Calculated properties

PET-MAD-S 1.6 (machine-learned potential) run on MgZnO2 in P-4m2 finished: mean lattice thermal conductivity at 300 K = 41.02 W/(m K), lattice thermal conductivity across the c axis at 300 K = 45.55 W/(m K), lattice thermal conductivity along the c axis at 300 K = 31.96 W/(m K), mean lattice thermal conductivity at 300 K with a single isotope of each element = 44.79 W/(m K)